Simulation summary

r2SCAN ΔSCF on r2SCAN+rVV10 geometries gives a surface Zr atom (bonded to 6 O, and to O of the adsorbate; 1.1 Å below the adsorbate-free surface's top heavy atom) beside the adsorbed product of the step O-HfCl3* + H2O → O-HfCl2(OH)* + HCl (earlier: HfCl4 binds at O-H and loses Cl as HCl) on hydroxylated monoclinic ZrO2 (001) facet with 7.5 μ-OH groups per nm² (adsorption density 0.93 nm⁻²) (remark: its lab check passed, but had no case like this; its calibration, in a metal, may not carry over; the product may have lower forms; less sure for a transition metal in a compound) a Zr 3d5/2 core ionization energy (relative to the vacuum level of the surface with no adsorbate, calibrated using one experimental peak) of 186.86 eV. r2SCAN ΔSCF on r2SCAN+rVV10 geometries predicts that a Zr atom (in C7H12NOZr; bonded to O, N and 5 C, and to 3 O of the surface) of the adsorbed product of the step O-Zr(C5H5)(NMe2)2* + H2O → O-Zr(C5H5)(NMe2)(OH)* + HNMe2 (earlier: ZrCp(NMe2)3 binds at O-H and loses NMe2 as HNMe2) on hydroxyl-covered hexagonal La2O3(0001) bearing 10.0 OH groups per square nanometer (adsorption density 0.83 nm⁻²) (remark: its lab check passed, but had no case like this; one of several forms of this termination; the surface is metastable, as it has a lower form; its calibration, in a metal, may not carry over; the product may have lower forms; a little less sure, as it converged slowly; less sure for a transition metal in a compound) has a Zr 3d5/2 core ionization energy (relative to the vacuum level of the surface with no adsorbate, calibrated using one experimental peak) of 184.70 eV. RPBE ΔSCF on r2SCAN+rVV10 geometries predicts that a Zr atom (bonded to 3 N and 5 C, and to Al of the surface) of intact adsorbed ZrCp(NMe2)3 on clean Al(111) (adsorption density 0.91 nm⁻²) (remark: its lab check passed, but had no case like this; partly dissociated, with a bond stretched by over 18%; its calibration, in a metal, may not carry over; less sure for a transition metal in a compound) has a Zr 3d5/2 core-level binding energy relative to EF (calibrated against one experimental peak) of 180.59 eV. r2SCAN ΔSCF on r2SCAN+rVV10 geometries predicts that a Zr atom (in C6H18N3Zr; bonded to 3 N, and to 2 O of the surface) of the adsorbed product of the step O-H* + Zr(NMe2)4 → O-Zr(NMe2)3* + HNMe2 on amorphous Ta2O5 with 4.7 OH per nm² (coverage 0.79 per nm²) (remark: its lab check passed, but had no case like this; one small patch, and a learned potential made the glass; the surface is metastable, as it has a lower form; its calibration, in a metal, may not carry over; the product may have lower forms; less sure for a transition metal in a compound) has a Zr 3d5/2 core ionization energy (relative to the vacuum level of the surface with no adsorbate, calibrated using one experimental peak) of 185.32 eV.